First-principles data

| Compound | Space group | Method | Average QTAIM atomic volume of La [Å3] | Average QTAIM atomic volume of Ni [Å3] | Average QTAIM atomic volume of Ga [Å3] |
|---|---|---|---|---|---|
| La2NiGa10 | I4/mmm | DFT-r2SCAN | 22.9 | 14.8 | 18.5 |